Calculated properties

1. ZnAl<sub>2</sub>O<sub>4</sub> spinel (#227), Ni at the Al position, 1 in every 16 substituted: PBEsol (remark: doubtful) theoretical widest gap near the Fermi level 1.456 eV
2. Cs<sub>2</sub>NbOCl<sub>5</sub> (#107): HSE06 theoretical widest gap near the Fermi level 3.472 eV, theoretical gap between filled and empty levels 3.472 eV
3. HgZn<sub>2</sub>S<sub>3</sub> (#160): DD-RSH-CAM theoretical widest gap near the Fermi level 2.166 eV, theoretical gap between filled and empty levels 2.166 eV
4. ScIn<sub>3</sub>S<sub>6</sub> (#11), Sn at the Sc position, 1 in every 4 substituted: AM05 theoretical widest gap near the Fermi level 0.693 eV, theoretical gap between filled and empty levels 0.000 eV
5. ordered InTe<sub>0.5</sub>Se<sub>0.5</sub> (#8), I at the Se position, 1 in every 9 substituted: PBEsol+D3(BJ) theoretical widest gap near the Fermi level 0.410 eV, theoretical gap between filled and empty levels 0.000 eV
6. theta-Al2O3 (C2/m), H substituting for O (site 2 of 3), 1 in 36: HSE06 (remark: doubtful: a missing or small moment may come from starting with too little spin, or none) theoretical widest gap near the Fermi level 5.741 eV, theoretical gap between filled and empty levels 0.000 eV [lab value: undoped Al2O3 (θ, C2/m): band gap = 7.4 eV]
7. ilmenite-type ZnTiO3 (R-3): AM05 theoretical widest gap near the Fermi level 3.042 eV, theoretical gap between filled and empty levels 3.042 eV [lab value: band gap = 3.1 eV]
8. K<sub>2</sub>SCl<sub>6</sub> (#225), neutral Cl vacancy, supercell size: 36 atoms: MS-PBEl theoretical widest gap near the Fermi level 1.026 eV, theoretical gap between filled and empty levels 1.026 eV
9. LuF<sub>3</sub> (#221), Ca at the Lu position, 1 in every 8 substituted: r²SCAN+D3(BJ)-ATM theoretical widest gap near the Fermi level 7.139 eV, theoretical gap between filled and empty levels 0.000 eV
10. Cd2SnBr6 (C2/m), neutral Br vacancy (next to 1 Cd and 2 Sn), 36-atom cell: revPBE0 (remark: doubtful) theoretical widest gap near the Fermi level 1.640 eV
11. Mg<sub>2</sub>SiO<sub>4</sub> (#36), Mn at the Mg position (6-fold site), 1 in every 12 substituted: HSE06 theoretical widest gap near the Fermi level 4.889 eV, theoretical gap between filled and empty levels 4.889 eV, net spin moment of the cell 5 μB, largest spin moment on one atom 4.266 μB [lab value: undoped Mg2SiO4 (forsterite, Pnma): band gap = 8.8 eV (298 K, approximate value)]
12. NaAg2AlF6 (R-3), neutral Li interstitial, 30-atom cell: LDA (remark: doubtful) theoretical widest gap near the Fermi level 1.645 eV
13. SrBi<sub>2</sub>O<sub>6</sub> (#162): HSE06 theoretical widest gap near the Fermi level 2.921 eV, theoretical gap between filled and empty levels 2.921 eV [lab value: band gap = 1.93 eV (PbSb2O6 type)]
14. beta-As<sub>2</sub>Te<sub>3</sub>: SCAN+rVV10 theoretical widest gap near the Fermi level 0.221 eV, theoretical gap between filled and empty levels 0.221 eV [lab value: As2Te3 (monoclinic, C2/m): band gap = 1.0 eV (0 K)]
15. epsilon-FeSi (P213): r²SCAN theoretical widest gap near the Fermi level 0.246 eV, theoretical gap between filled and empty levels 0.246 eV [lab value: band gap = 0.06 eV (cubic, approximate, below 100 K; gap closes at higher temperature)]
16. Li<sub>3</sub>VF<sub>6</sub> (#15): HSE06 theoretical widest gap near the Fermi level 3.639 eV, theoretical gap between filled and empty levels 3.639 eV, largest spin moment on one atom 1.645 μB